Q: What does r²SCAN give for a two-dimensional crystal of hexagonal Mo1 Se1 Te1 (P6_3mc) (2 layers) (remark: doubtful)?
A: The valence band maximum below the vacuum level is 5.72 eV.

Task: estimate the LDA result for the (001) surface of Zr2CuSi4 (Cmcm) (5.5 Å film) (remark: doubtful: it includes the strain energy of another functional's geometry).
Answer: surface energy σ 2.12 J m⁻²

Task: estimate the r²SCAN result for the (101) surface plane of tetragonal intermetallic Nb5AlSn2 (I4/mcm) (9.2 Å film).
Answer: vacuum work function 4.07 eV

Q: What does PET-OMat-S (machine-learned potential) give for the point defect Cu_Ta (site 2 of 2) in 4Hb-tantalum(IV) selenide (1 in 12) (remark: doubtful: it includes the strain energy of another functional's geometry)?
A: The substitution energy E_sub is 2.97 eV.

Q: What does HSE give for the (110) surface plane of orthorhombic intermetallic Ta3Mo (Imma) (7.9 Å film) (remark: doubtful: it includes the strain energy of another functional's geometry)?
A: The surface energy σ is 3.06 J m⁻².

Q: What does HSE give for the (100) surface plane of monoclinic titanium nickel nitride (Ti6Ni2N) (C2/m) (5.0 Å film)?
A: The calculated bandgap energy is 0.00 eV.

Q: What does HSE give for monoclinic magnesium vanadium oxide (Mg2V3O8) (C2/m)?
A: The formation energy per atom is -2.64 eV atom⁻¹.

Task: estimate the GGA-PBEsol result for the (010) surface plane of monoclinic intermetallic MgAg5Ga6 (C2/m) (4.4 Å film) (remark: doubtful).
Answer: density of states N(E) averaged over approximately E_F ± 0.2 eV 0.522 states/eV per atom

Q: What does GGA-PBEsol give for the (110) surface plane of tetragonal intermetallic Mg4Cu5Zn (P4/mmm) (8.7 Å film)?
A: The surface energy σ is 1.09 J m⁻².

Q: What does HSE give for the point defect Cd_Ag (11-fold site) in hexagonal intermetallic YAg6Al4 (P-6m2) (1 in 18)?
A: The substitution energy E_sub is 0.15 eV.

Task: estimate the HSE result for a two-dimensional crystal of Cu2 Sb2 Se5.
Answer: density of states N(E) averaged over approximately E_F ± 0.4 eV 0.447 states/eV per atom

Task: estimate the r²SCAN result for trigonal titanium iron sulfide (Ti3FeS6) (P-31c).
Answer: a-axis length 6.010 Å and unit-cell edge length c 11.49 Å